{"compound": "an extra Cl atom in amorphous TaN", "system": "in one cell, at the most stable site, with nearby atoms Ta 2.48, Ta 2.49, Ta 2.50, N 2.71, N 2.79, N 2.81, Ta 3.02 Å away", "method": "r2SCAN", "remark": "a most stable site has a host atom moved to another place, and a lower one may have been missed; a learned potential made the glass", "vibrational frequency of Cl in the fixed host (lowest of three modes) [cm⁻¹]": 162, "vibrational frequency of Cl in the fixed host (middle of three modes) [cm⁻¹]": 317, "vibrational frequency of Cl in the fixed host (highest of three modes) [cm⁻¹]": 349}
{"compound": "Cl at a subsurface interstitial site of Si-terminated NiSi2(111)", "system": "2.0 Cl atoms/nm², most stable site 2.58 to 5.16 Å deep", "method": "rev-vdW-DF2", "remark": "a whole plane shifted sideways, so it may depend on the slab's size", "vibrational frequency of Cl in the fixed host (lowest of three modes) [cm⁻¹]": 201, "vibrational frequency of Cl in the fixed host (middle of three modes) [cm⁻¹]": 301, "vibrational frequency of Cl in the fixed host (highest of three modes) [cm⁻¹]": 369}
{"compound": "added chlorine atom in amorphous MoN", "system": "in one cell, at the most stable site, with nearby atoms Mo 2.45, Mo 2.46, Mo 2.52, Mo 2.63, N 2.67, N 2.67 Å away", "method": "r2SCAN", "remark": "a most stable site has a host atom moved to another place, and a lower one may have been missed; a learned potential made the glass", "vibrational frequency of Cl in the fixed host (lowest of three modes) [cm⁻¹]": 227, "vibrational frequency of Cl in the fixed host (middle of three modes) [cm⁻¹]": 288, "vibrational frequency of Cl in the fixed host (highest of three modes) [cm⁻¹]": 331}
{"compound": "saddle-point configuration for an inward Cl hop at the Al-terminated RuAl(100) surface", "system": "1.4 Cl atoms/nm², between its most stable site up to 2.15 Å deep and that 2.15 to 4.3 Å deep", "method": "rev-vdW-DF2", "remark": "the saddle leads to a state with a displaced host atom", "vibrational frequency of Cl in the fixed host (lower of two modes across the path) [cm⁻¹]": 351, "vibrational frequency of Cl in the fixed host (higher of two modes across the path) [cm⁻¹]": 369}